M-phase (P21/c) Hf0.5Zr0.5O2 (-111) film with 6 layers of metal ions and vacuum on both sides, Hf and Zr in alternate planes, bare, doped with 2 Gd for Hf and 1 O vacancy per 44 Å² cell, dopants in the second cation layer
functional: PBEsol on r²SCAN+rVV10 geometries
remark: not checked against measurements; includes a move of the O vacancy to the surface
ΔE_sol (host + bixbyite Gd2O3 → doped host + monoclinic HfO2): 0.178 eV per Gd
E_vac offset change vs. undoped film (dopant-side face − far face): -0.33 eV

freestanding ZrO2 membrane with (100) faces and 6 cation layers, derived from the polar oIII polymorph (Pca2_1), polar axis [001], bare (1×2) slab, 2 Gd on Zr sites and 1 oxygen vacancy per 51 Å², dopants in the 2nd cation layer
functional: r²SCAN on r²SCAN+rVV10 geometries
remark: not checked against measurements; the doped film is only metastable
ΔE_sol (host + bixbyite Gd2O3 → doped host + monoclinic ZrO2): 0.559 eV per Gd
E_vac offset change vs. undoped film (dopant-side face − far face): -0.40 eV